Task: estimate the r2SCAN result for BaZrGeO5 (C2/c, #15).
Answer: median optical excitation energy 9.710 eV

Task: estimate the r2SCAN+D3(BJ) result for CuC2N3 (Cmcm, #63) (+1.2% shear strain between [001] and [100]).
Answer: median optical excitation energy 5.551 eV, energy difference ΔE with respect to the unstrained lattice -0.048 meV atom⁻¹ and σ_shear 0.008 GPa

Task: estimate the HLE17 result for chalcopyrite MgSiAs2 (I-42d) (-1.5% biaxial strain in the (100) plane).
Answer: median optical excitation energy 4.734 eV

Task: estimate the G0W0+BSE result for Ba2BiTaO6 (R-3) (at 6 GPa).
Answer: median optical excitation energy 6.492 eV